{"compound": "MgAg2SiS4", "space_group": "I-4", "method": "PBEsol", "energy of formation [eV per atom]": -0.67}
{"compound": "tetragonal CaBeF4 (calcium fluoroberyllate)", "space_group": "#88", "method": "r²SCAN", "density [g/cm³]": 3.204, "mean distance to the nearest neighbour [Å]": 1.694, "lattice constant a [Å]": 4.834, "lattice constant c [Å]": 11.10}
{"compound": "tetragonal Pd4 W1", "space_group": "#139", "method": "PBEsol", "shear modulus (Hill average) [GPa]": 86.96, "Young's modulus (Hill average) [GPa]": 231.0, "elastic constant C11 [GPa]": 374.3, "elastic constant C12 [GPa]": 124.7, "elastic constant C13 [GPa]": 177.8, "elastic constant C33 [GPa]": 306.5}
{"compound": "rhombohedral Li1 Lu2 Nb1 O6", "space_group": "#146", "system": "in the LiLa2NbO6 lattice", "method": "HSE06", "theoretical smallest direct gap [eV]": 4.821}